Simulation summary

When W3MoSeS5Te2 in Pm is calculated with PW91 (remark: doubtful: it includes the strain energy of another functional's geometry), the energy of mixing from W3MoS6Te2 and W3MoSe6Te2 in the Pm structure is 0.036 meV/atom.